Calculated properties

Calculations on the reaction Si-O + CH3OH → Si-OCH3 + H-O of one molecule with one Si-O bond in non-crystalline La2Si2O7 (reacted configuration for one typical 1.66 Å bond, starting first shell of attacked Si: 4 O, of departing O: 2 Si, starting angle at O 118°) with r2SCAN+rVV10 (remark: a learned potential made the glass; other bonds change too) yield a Si–O distance (attacked atom to leaving atom) of 3.60 Å, a Si–O distance (attacked atom to the molecule's O) of 1.67 Å, a distance of the transferred hydrogen atom from the molecule's oxygen atom of 1.57 Å and a distance of the transferred hydrogen atom from the leaving oxygen atom of 1.00 Å.
With HSE06+D3(BJ), we obtain for a regular Al-O bond near the interface of amorphous Al2O3 on monolayer WSe2 (1.8 Å into the amorphous Al2O3 from interface 1, total charge 0, reaction: among the atoms of Al-O + HF, a step that breaks Al-O and O-H and forms Al-F and O-H) (remark: one path at one site in one model; a more direct path may be much lower; an end point may not be fully relaxed; may include a change elsewhere in the stack; not checked against measurements) a transition-state energy relative to the isolated neutral site and gas-phase HF of -0.67 eV.
With HSE06 on r2SCAN geometries, we obtain for an O atom (bonded to 1 In, 2 Ga and 1 Zn; 3.62 Å from the defect) at interstitial H (charge -1; as a hydroxyl; nearest metals Ga at 2.5 Å, Ga at 2.5 Å, Ga at 2.8 Å, In at 2.8 Å and In at 3.0 Å) in amorphous oxide with a metal composition of In:Ga:Zn = 1:2:1 (remark: such values missed their lab check; a learned potential made the glass; it may ionize in a larger cell; metals trap two of the electrons, and in HSE06 such forms are almost never as stable as charge +1; includes a lasting rearrangement of the glass) a C_Q (e²qQ/h) of ¹⁷O of 1.47 MHz.
With r2SCAN, we obtain for the recoil ejection of HfF from the surface of initially bare amorphous HfO2, then modified (O replaced by 2 F: 0.8 per nm²) (kick along the outward normal to the group HfF as a whole with ligands that it shared with its neighbours, which has 5 Hf-O and 1 F-Hf bonds to the surface and whose Hf lies 1.08 Å below the highest atom, 1.19 nm² cell at 0 K) (remark: a learned potential made the glass) a pre-kick mean Hf-O bond length to the surface of 2.11 Å, a F–Hf internuclear separation for the bond holding it to the surface before the recoil is applied of 2.18 Å, a Hf-F interatomic distance within the group, before the kick of 2.14 Å, a sum of Bader charges over the group's atoms prior to recoil of 1.84 e, an initial Bader charge of the Hf recoil atom of 2.60 e and a mean Bader charge ⟨q_Hf⟩ of its bonding partners before the recoil of 2.68 e.
With HSE06, we obtain for near-interface C interstitial in nitrided SiO2/4H-SiC on the polar faces (0.6 Å into the amorphous SiO2 from interface 2, the C face, (000-1), of 4H-SiC against nitrided SiO2, bonded to 1 C + 1 O at charge +2, bonded to 1 C + 1 O + 1 Si at charge -2) (remark: one site in one model; one charge is only metastable; includes a wider rearrangement of the stack; the defect moves or rebonds away from this site; this method missed its lab check; includes rebonding) a vertical transition level for charge -1 to 0 above the VBM of 4H-SiC of 1.76 eV, a reorganisation energy released in charge state 0 after vertical charge transition from -1 of 1.43 eV and a mass-weighted distortion ΔQ (0/-1) of 16.0 amu^½ Å.
Calculations on Si dangling bond back-bonded to two Si and one O near the Al2O3/Si(001) interface (0.6 Å into the Si from interface 1, the upper (001) face of Si against Al2O3, total charge +1, reaction: Si-H → bare Si + H in a nearby bond) with HISS + transition-state theory with a kT/h prefactor (remark: one path at one site in one model; the same calculation in HSE06 missed its lab check) yield a log10(k_reverse [s⁻¹]) at 125 °C, incl. ZPE of 3.2 and a log10(k_reverse [s⁻¹]) at 400 °C, incl. ZPE of 7.4.
With r2SCAN, we obtain for a Ga vacancy near the interface of SiO2 on the polar faces of Al0.25Ga0.75N (5.8 Å into the Al0.25Ga0.75N from interface 1, the metal face, (0001), of Al0.25Ga0.75N against SiO2, site bonded to 4 N) (remark: one site in one model; not converged with the cell's size; an unsure charge correction; a broken-symmetry spin state; the same calculation in HSE06 missed its lab check) a U_eff (q = -1) of 0.64 eV.
Calculations on a surface Zn atom (bonded to O and 2 F, and to Cl of the adsorbate; 0.1 Å below the adsorbate-free surface's top heavy atom) beside reacted TaCl5 (split into Cl4Ta (on F, O and Zn) and Cl (on Zn)) on fluorinated wurtzite ZnO(10-10), with 11.9 F per nm² (coverage 0.75 per nm²) with PBEsol ΔSCF on r2SCAN+rVV10 geometries (remark: its lab check passed, but had no case like this; the surface is metastable, as it has a lower form; other products may be lower) yield a Zn 2p3/2 chemical shift referenced to the substrate's own Zn 2p3/2 line of 1.09 eV.